## TlPaF6 [R-3m]
DFT-HSE06 results
volume: 21 Å³ per atom

## YCr2Ge2 [I4/mmm]
DFT-PBE results
volume: 18 Å³ per atom